Formula  Symmetry  Functional  Result
Rb3NaCr2Cl9  P-3m1  r2SCAN+U+rVV10  electron mass (in the ab plane) 0.77 m_e; electron mass (along c) 1.2 m_e
monoclinic Ba₂Mn₂PO₃F₇  P2₁/c  r2SCAN+U  electron mass (at 3° from c) 0.51 m_e; electron mass (along b) 0.54 m_e; electron mass (at 3° from the normal to the bc plane) 0.55 m_e
orthorhombic Ca₃In₂As₄  Pnnm  r2SCAN+rVV10  electron mass (along c) 0.11 m_e; electron mass (along a) 0.12 m_e; electron mass (along b) 0.15 m_e
hexagonal Hg₄OF₆  P6₃mc  r²SCAN  electron mass (in the ab plane) 0.22 m_e; electron mass (along c) 0.29 m_e